First-principles data

surface reaction COOH_ads → CO_ads + OH_ads at the Si/Ti-terminated (0001) surface of Ti5Si3 by harmonic transition-state theory on RPBE//rev-vdW-DF2 (remark: the program warned about an electronic state) -> log10(k_f/s⁻¹) at 200 °C 12.8, log10(k_f/s⁻¹) at 300 °C 12.8, log10(k_f/s⁻¹) at 400 °C 12.8, log10(k_rev/s⁻¹) at 300 °C, per site at unit coverages -5.2
4H-SiC in P63mc, #186, Be_Si-O_i pair, 4H polytype, charge -1, spin 1/2, on the quasi-cubic site of Si, about Cs symmetry, nucleus: Si with 1 O at 1.67 Å and 3 C at 1.83 to 1.87 Å, 2.49 Å from the atom with the most spin by HSE06 (remark: the isotropic part lacks core polarization) -> weakest principal silicon-29 hyperfine coupling -45.2 MHz, intermediate-magnitude principal value of the ²⁹Si hyperfine tensor -45.8 MHz, ²⁹Si A-tensor eigenvalue of greatest magnitude -52.2 MHz
gaseous P4, name: tetraphosphorus by binary-encounter-Bethe (BEB) theory on G0W0 levels//ωB97X-D3(BJ) (remark: this method missed its lab check) -> maximum total ionisation cross section by electron impact 15.4 Å²
quartz (SiO2) in P3221, #154, Al_Si-Zr_Si pair, in its lowest form at each charge by r2SCAN (remark: the pair may not be bound; not checked against measurements) -> E(0/−) - E_VBM 0.94 eV, linear pressure coefficient of ε(0/-1) − E_VBM 33 meV/GPa, d[E_C − ε(0/-1)]/dP 60 meV/GPa
(N_O + F) near the a-SiO2/a-InGaZnO4 interface (model 2), 1.5 Å into the amorphous InGaZnO4 from interface 1 by HISS (remark: one site in one model; not checked against measurements) -> detachment energy of fluorine as a free atom, with the charge state staying at -1 4.40 eV, E_b(F) at E_F = E_C of a-InGaZnO4 (vs. free F atom, E_b > 0 means bound) 4.38 eV
V_Si near the HfSiO4/Si(001) interface, 8.6 Å into the Si from interface 1, the upper (001) face of Si against HfSiO4, at a site bonded to 4 Si by HSE06 (remark: one site in one model; this method missed its lab check) -> defect level for the vertical transition from charge +1 to 0, measured from the silicon valence band edge 0.39 eV, Franck-Condon shift in the final state of the +1 → 0 charge transition 0.28 eV, mass-weighted displacement ΔQ between charge states +1 and 0 6.2 amu^½ Å
Si(100) slab with N surface coverage of 1.7 atoms per square nanometre, built from the bare p(2×2) surface with buckled dimers, reaction NH3(g) → N(surface) + 3/2 H2(g), 1.18 nm² cell by rev-vdW-DF2//r2SCAN+rVV10 (remark: r2SCAN+rVV10 missed its lab check on metals; a rebuilt layer, which a real surface needn't reach) -> coverage-averaged reaction energy, 0 → this coverage -0.32 eV
β-Ga2O3 in C2/m, #12, Ca_Ga-Cl_O pair, charge +2, spin 1, on the Ga site with 4 O at a mean 1.84 Å and the O site with 3 Ga at a mean 1.91 Å, about C1 symmetry, nucleus: Ga with 4 O at 1.81 to 1.89 Å, 1.89 Å from the atom with the most spin by HSE06 (remark: the isotropic part lacks core polarization) -> ⁶⁹Ga isotropic hyperfine coupling -30.9 MHz, axial hyperfine coupling constant b of ⁶⁹Ga (with A∥ = a + 2b) -0.62 MHz
amorphous In-Ga-Zn-O (In:Ga:Zn = 2:3:1), O atom (bonded to 2 In and 2 Ga; 3.56 Å from the defect) at interstitial H (charge -1; as H on metal; nearest metals Ga at 1.7 Å, In at 1.9 Å, Ga at 2.8 Å, Ga at 3.0 Å and Ga at 3.0 Å) by r2SCAN (remark: such values missed their lab check; a learned potential made the glass; usually not the lowest form at this charge) -> NQCC C_Q for ¹⁷O 3.21 MHz, asymmetry parameter η of the electric field gradient tensor 0.48
Al(CH3)2Cl + BBr3 → Al(CH3)BrCl + BBr2CH3 (gas-phase ligand exchange) by ωB97X-D3(BJ) -> molar activation entropy from infinitely separated reactants along the singlet reaction path at 1 bar and 298 K -184.4 J/(mol K), ZPVE term in the enthalpy barrier for the singlet channel with respect to infinitely separated reactants 4.3 kJ/mol
dissociation of adsorbed Ni(C2H4)Cl into adsorbed NiCl and C2H4 on the Al-terminated NiAl(100) surface by r2SCAN+rVV10//rev-vdW-DF2 (remark: the same calculation in rev-vdW-DF2 missed its lab check) -> E_TS − E_IS, with the adsorbed reactant as initial state 0.65 eV
alpha-SnO in P4/nmm, #129, N_O defect, charge -1, S4 but nearly D2d symmetry, local vibrational mode: the only one, 2-fold degenerate by r2SCAN (remark: its lab check passed, but had no case like this) -> isotopic shift in harmonic frequency on replacing the defect's ¹⁴N with ¹⁵N -13.7 cm⁻¹
indium phosphide (InP) in F-43m, #216, P-site Se at the 90° In-core Shockley partial, Burgers vector 1/6⟨112⟩, line along ⟨110⟩, glide plane (111), core structure: glide set, with the double-period reconstruction, one defect per 16.7 Å of line by r2SCAN -> nearest-neighbour distance of Se in the bulk, charge state +1 2.73 Å, Löwdin charge of Se in the bulk, charge state +1 -0.18 e
rhodium silicide (RhSi) in Pnma, #62, vacancy-mediated migration of silver, on Si's site, paired with a vacancy of Si, axes b < a < c by RPBE on r2SCAN geometries (remark: the same calculation in r2SCAN missed its lab check) -> activation energy of diffusion at a fixed vacancy concentration 0.36 eV
hydroxylated monoclinic HfO2(-111) with terminal and bridging OH densities of 2.3 and 2.3 nm⁻² respectively, band of the Hf-O stretch of OH bonded to two Hf (mixed with the antisymmetric Hf-O stretch of O bonded to four Hf; antisymmetric Hf-O stretch of O bonded to C and two Hf; one mode per cell) at the reacting site after the step O-H* + Hf(OMe)4 → O-Hf(OMe)3* + MeOH, 1.3 nm² cell by r2SCAN+rVV10 (remark: such values missed their lab check in r2SCAN+rVV10; the product may have lower forms; less sure, as it couples to atoms that were held) -> ω_harm 507 cm⁻¹, ω_harm (D in place of H) 493 cm⁻¹
cyclo[CH(SiI)CHCHCHCH]_ads → cyclo[CH(Si)CHCHCHCH]_ads + I_ads at the Co/Si-terminated CoSi2(110) surface by harmonic transition-state theory on RPBE//rev-vdW-DF2 -> log10(k_f/s⁻¹) at 200 °C 13.0, log10(k_f/s⁻¹) at 300 °C 13.1, log10(k_f/s⁻¹) at 400 °C 13.1, log10(k_rev/s⁻¹) at 300 °C, per site at unit coverages 5.1
ZB GaAs, Si_As-V_As pair, net spin 1 μB at charge +1 and 0 μB at charge 0 by HSE06 (remark: one charge is never the lowest (negative U)) -> E(+/0) - E_VBM 0.10 eV, E_CBM - E(+/0) 1.25 eV
a Ga vacancy with added H near the interface of amorphous SiO2 on β-Ga2O3(-201), 2.5 Å into the β-Ga2O3 from interface 1 by r2SCAN (remark: one site in one model; not checked against measurements) -> detachment energy of hydrogen as a free atom, with the charge state staying at -1 4.29 eV, detachment energy of hydrogen as a free atom, with the charge state staying at -2 5.12 eV, binding energy (positive if bound) relative to a free H atom (Fermi level at mid-gap of β-Ga2O3) 4.82 eV, binding energy (positive if bound) relative to a free H atom (Fermi level at the CBM of β-Ga2O3) 3.79 eV
α-quartz GeO2 in P3121, #152, Hf_Ge-N_O pair, charge +1, spin 1, about C1 symmetry, nucleus: O with 1 Ge at 1.74 Å and 1 Hf at 1.92 Å, 2.76 Å from the atom with the most spin by DD-PBE0 on HSE06 geometries -> ¹⁷O Fermi contact term -6.25 MHz, ¹⁷O dipolar hyperfine coupling T (A∥ = a_iso + 2T) -2.96 MHz, ¹⁷O NQCC -4.94 MHz, spin-up minus spin-down electron count in the atom's Voronoi cell 0.033 electrons
interstitial N near the interface of amorphous HfO2 on amorphous InGaZn4O7, 0.6 Å into the amorphous HfO2 from interface 2, bonded to 3 O at charge +5, bonded to 1 Hf + 1 In + 1 O + 1 Zn at charge -1 by HISS (remark: one site in one model; shallow levels aren't counted; includes a wider rearrangement of the stack; the defect moves or rebonds away from this site; its depth differs with its charge) -> stable charge state at the a-InGaZn4O7 VBM 5 e, defect charge state with the Fermi level at the conduction band edge of amorphous InGaZn4O7 -1 e
3C-SiC crystal (F-43m) with 1.5×10²¹ selenium atoms per cubic centimeter incorporated on 3.12% of its carbon sites, periodic array of neutral dopants, at the undoped r2SCAN lattice, no spin-orbit coupling by LAK on r2SCAN geometries (remark: the same calculation in HSE06 missed its lab check) -> theoretical band gap change of the undoped host at the same electron concentration in a jellium background -0.103 eV, m*_opt (undoped host + jellium, same electron concentration) 0.414 m0, Drude plasma frequency of the pristine host with the same electron concentration and a uniform compensating background 3.17 eV
amorphous In-Ga-Zn-O (In:Ga:Zn = 3:2:1), Ga atom (neighbours O at 1.92, 1.92, 1.93, 1.94 and 2.02 Å; nearest metal Zn at 3.11 Å; 4.55 Å from the defect) at an O vacancy with one H 2.8 Å away (charge 0; as H on metal; the missing O was bonded to 1 In, 1 Ga and 2 Zn; the metals nearest to the vacant site are Ga at 2.0 Å, In at 2.0 Å, Zn at 2.2 Å, Zn at 2.5 Å and In at 3.6 Å) by r2SCAN (remark: a learned potential made the glass; it may ionize in a larger cell; this form is never the stable one in HSE06) -> spin-up minus spin-down s-electron count in the atomic PAW sphere 0.006 electrons, spin-up minus spin-down p occupancy of the atom's PAW sphere 0.005 electrons, d-projected spin population within the atomic PAW sphere 0.002 electrons
the reaction SiH3N(CH3)2* → SiH2N(CH3)2* + H* on Co/Si-terminated CoSi(100) precovered with 3.4 CO per nm², 1.17 nm² cell by rev-vdW-DF2 (remark: this method missed its lab check on clean surfaces' barriers; the clean surface's value is doubtful) -> transition-state energy relative to that on the clean surface, both referenced to the gas phase -0.16 eV
amorphous In-Ga-Zn-O (In:Ga:Zn = 1:4:1), Ga atom (bonded to 5 O; 2.72 Å from the defect) at interstitial H (charge -1; as a hydroxyl; nearest metals Ga at 2.2 Å, Ga at 2.7 Å, Ga at 2.7 Å, Ga at 2.8 Å and In at 3.0 Å) by r2SCAN (remark: such values missed their lab check; a learned potential made the glass; metals trap two of the electrons, and in HSE06 such forms are almost never as stable as charge +1; includes a lasting rearrangement of the glass) -> ⁷¹Ga quadrupole coupling constant (C_Q) -22.9 MHz, asymmetry parameter η of the electric field gradient tensor 0.41
Ru substituting for Ni at the Σ5 (310)[001] symmetric tilt grain boundary in fluorite NiSi2, one solute atom per 0.92 nm² by PBEsol (remark: not checked against measurements; the fracture surfaces are metastable; the cut leaves faces that lie above the crystal's plain ones) -> Rice-Wang change in cleavage work per impurity atom (negative when embrittling), impurity left in place on cleavage 1.00 eV
MoSi2 in I4/mmm, Nb migration by the interstitial mechanism by r2SCAN (remark: not checked against measurements) -> migration barrier within the (001) plane 1.60 eV, upper bound on the migration barrier for three-dimensional diffusion 3.62 eV, energy of the true interstitial relative to the lowest-energy configuration, in which it occupies a host site 0.42 eV, E_m for the direct interstitial mechanism, solute never residing on a host site 1.18 eV
amorphous-phase ZrSiO4, reaction Si-O + NH3 → Si-NH2 + H-O of one molecule with one Si-O bond, at one 1.64 Å bond picked as typical, with the attacked Si bonded to 4 O, and the leaving O to 2 Si at an angle of 120° to the bond, in the product by r2SCAN+rVV10 (remark: a learned potential made the glass; other bonds change too) -> net atomic charge on the attacked Si (Bader) 3.21 e, Bader charge on the leaving O atom -1.46 e, Bader charge on the N atom of the molecule -1.70 e, atoms-in-molecules (AIM) net charge of the transferred hydrogen 0.65 e
decomposition of surface-bound SiH2I2 to surface-bound SiHI2 and H on Si-terminated PtSi(011) (b < a < c) bearing an F precoverage of 5.1 per nm², 1.58 nm² cell by optB88-vdW//rev-vdW-DF2 (remark: the same calculation in rev-vdW-DF2 missed its lab check on clean surfaces' barriers; it may split as it lands) -> E_TS − E_IS, with the adsorbed reactant as initial state 0.54 eV
pristine Cu(111), band of the C-H stretch of CH bonded to two C (one mode per cell) at the reacting site after the step RuCp2 → Ru(C5H5)* + C5H5*, 0.9 nm² cell by r2SCAN+rVV10 (remark: the product may have lower forms) -> average length of the stretching bonds 1.087 Å, longitudinal Cartesian force constant between the bonded atoms 32.0 eV/Å²
single Pt adatom on monolayer MoTe2 by transition-state theory on r2SCAN+rVV10 (remark: this method missed its lab check on barriers) -> single-path hopping rate in the most favorable direction at 25 °C 1.6 s⁻¹, single-path hopping rate in the most favorable direction at 100 °C 490 s⁻¹, single-path hopping rate in the most favorable direction at 250 °C 340000 s⁻¹, single-path hopping rate in the most favorable direction at 400 °C 1.3e+07 s⁻¹
Si vacancy near the nitrided SiO2/4H-SiC interfaces on both polar faces, 3.2 Å into the 4H-SiC from interface 1, the Si face, (0001), of 4H-SiC against nitrided SiO2 by HSE06 (remark: one site in one model; a metastable level; this method missed its lab check) -> -1/-2 trap level above the valence band edge of 4H-SiC 2.10 eV
loss of one H from BHOC(CF3)(CHC(CF3)(O))* to form BOC(CF3)(CHC(CF3)(O))* and H* on iridium (100) by harmonic transition-state theory on RPBE//rev-vdW-DF2 (remark: the saddle is mainly another motion than the bond's breaking) -> log10(k_f/s⁻¹) at 200 °C 10.8, log10(k_f/s⁻¹) at 300 °C 11.1, log10(k_f/s⁻¹) at 400 °C 11.4, log10(k_rev/s⁻¹) at 300 °C, per site at unit coverages 2.8